First-principles data

TiNb2CN2 (I4mm, tetragonal), (110) facet, 8.8 Å film / DFT (PBE) / nearest-neighbor distance averaged over all atoms 2.119 angstrom / film thickness (nucleus to nucleus) 6.887 angstrom / shortest nearest-neighbor distance 2.021 angstrom
wurtzite InAs (P63mc), (10-10) surface, 11.2 Å film / DFT (PBEsol) / nearest-neighbor distance averaged over all atoms 2.607 angstrom / film thickness (nucleus to nucleus) 9.297 angstrom / shortest nearest-neighbor distance 2.553 angstrom
YAgSb2 (P4/nmm), (100) surface, 6.4 Å film / DFT (PBEsol) / nearest-neighbor distance averaged over all atoms 2.924 angstrom / film thickness (nucleus to nucleus) 4.824 angstrom / shortest nearest-neighbor distance 2.746 angstrom
TiTaSiGe (Pmmn), (100) surface, 3.6 Å film / DFT (PBE) / nearest-neighbor distance averaged over all atoms 2.584 angstrom / film thickness (nucleus to nucleus) 2.799 angstrom / shortest nearest-neighbor distance 2.521 angstrom